Simulation summary

* an O vacancy with 2 N in place of 2 O beside it near the interface of amorphous HfO2 on amorphous Al2O3, 0.1 Å into the amorphous Al2O3 from interface 1: HSE06 hybrid DFT (remark: one site in one model; shallow levels aren't counted; the defect moves or rebonds away from this site; includes a wider rearrangement of the stack; a more oxidized form may be more stable) q(EF = E_VBM), a-HfO2 6 e, stable charge state with the Fermi level at the conduction band minimum of a-HfO2 -2 e
* V_O with 2 Al replacing 2 adjacent Hf near the a-HfO2/a-SiO2 interface, at a depth of 1.2 Å in amorphous HfO2 from interface 1: HSE06 hybrid DFT (remark: one site in one model; shallow levels aren't counted; a nearby site is lower; a lower state of another sort isn't counted; includes a wider rearrangement of the stack) q(EF = E_VBM), a-HfO2 2 e, stable charge state with the Fermi level at the conduction band minimum of a-HfO2 -2 e